Simulation summary

Mo₂MgO₅ (Cmcm, No. 63) | Boltzmann equation in r2SCAN+U (remark: without scattering by spins) | lattice thermal conductivity anisotropy κ_max/κ_min at room temperature (r2SCAN+U): 1.27 | lattice thermal conductivity κl along the lowest-conductivity direction, calculated with r²SCAN+U at room temperature: 6.06 W m⁻¹ K⁻¹ | directionally averaged κL at room temperature (BTE, r2SCAN+U): 6.84 W m⁻¹ K⁻¹
high-temperature Ti₃Na₂Cl₈ | Boltzmann equation in r2SCAN+U (remark: without scattering by spins) | lattice thermal conductivity anisotropy κ_max/κ_min at room temperature (r2SCAN+U): 1.49 | lattice thermal conductivity κl along the lowest-conductivity direction, calculated with r²SCAN+U at room temperature: 1.31 W m⁻¹ K⁻¹ | directionally averaged κL at room temperature (BTE, r2SCAN+U): 1.71 W m⁻¹ K⁻¹